fcc Ir(111)/hcp Ru(0001) (7 atomic layers)/fcc Ir(111) stack, listed from the bottom up, strained by up to 0.4%, close-packed rows parallel, the two leads twinned
functional: LAK + Landauer transport
remark: the same calculation in r2SCAN missed its lab check on sharp joins of pure metals; an idealized interface
resistance-area product: 0.496 fΩ m²
average electron reflection coefficient: 47.9 %
ballistic Landauer conductance per unit area: 0.9640 ×10¹⁵ S/m²

[1-100](11-26) symmetric tilt GB (tilt axis, then GB plane) in hcp Zr
functional: LAK + Landauer transport
remark: the same calculation in r2SCAN missed its lab check; a lower structure may exist; may depend on the cell's size
resistance-area product: 1.69 fΩ m²
average electron reflection coefficient: 48.1 %
ballistic Landauer conductance per unit area: 0.2839 ×10¹⁵ S/m²

twin boundary in TaN (WC-type, twin plane (33-64))
functional: r²SCAN + Landauer transport
remark: this method missed its lab check on pure metals' clean boundaries; a lower structure may exist; sensitive to the cell, as the crystal has few channels
resistance-area product: 107 fΩ m²
average electron reflection coefficient: 77.3 %
ballistic Landauer conductance per unit area: 0.007229 ×10¹⁵ S/m²

Σ35 (513)[11-2] symmetric tilt grain boundary in rock-salt HfN
functional: PBEsol with spin–orbit coupling + Landauer transport
remark: the same calculation in r2SCAN missed its lab check on pure metals' clean boundaries
resistance-area product: 0.980 fΩ m²
average electron reflection coefficient: 52.4 %
ballistic Landauer conductance per unit area: 0.5341 ×10¹⁵ S/m²

the CsCl-type IrAl(110) / 7 atomic planes of N-terminated rock-salt TaN(111) / CsCl-type IrAl(110) junction, listed from the bottom up, matched at 8:12:8 surface cells, strained by up to 3.2%, each crystal's close-packed rows turned from the last one's by 7° then 7°
functional: r²SCAN + Landauer transport
remark: this method missed its lab check on sharp joins of pure metals; an idealized interface; a form of nearly equal energy has another resistance; sensitive to the Fermi level; a layer is distorted or partly rebuilt; may not be converged; tunneling, so only an order of magnitude
resistance-area product: 1160 fΩ m²
average electron reflection coefficient: 99.7 %
ballistic Landauer conductance per unit area: 0.0008567 ×10¹⁵ S/m²

fcc rhodium(111) electrodes sandwiching roughly 10 Å of melt-quenched Ti2ON, lowest in energy of 3 small cells sampled, bottom-to-top listing, close-packed rows in parallel, both electrodes aligned
functional: r²SCAN + Landauer transport
remark: this method missed its lab check on sharp joins of pure metals; a learned potential made the glass
resistance-area product: 5.85 fΩ m²
average electron reflection coefficient: 92.8 %
ballistic Landauer conductance per unit area: 0.1588 ×10¹⁵ S/m²

the Σ59 (7-13)[11-2] symmetric tilt grain boundary in bcc W
functional: LAK + Landauer transport
remark: the same calculation in r2SCAN missed its lab check
resistance-area product: 1.50 fΩ m²
average electron reflection coefficient: 53.1 %
ballistic Landauer conductance per unit area: 0.3533 ×10¹⁵ S/m²

fcc rhodium(111) electrodes sandwiching roughly 10 Å of melt-quenched Ta2N, lowest in energy of 3 small cells sampled, bottom-to-top listing, close-packed rows in parallel, both electrodes aligned
functional: r²SCAN + Landauer transport
remark: this method missed its lab check on sharp joins of pure metals; a learned potential made the glass; the film has at least partly crystallized; it has moments that may be an artifact
resistance-area product: 2.99 fΩ m²
average electron reflection coefficient: 86.9 %
ballistic Landauer conductance per unit area: 0.2904 ×10¹⁵ S/m²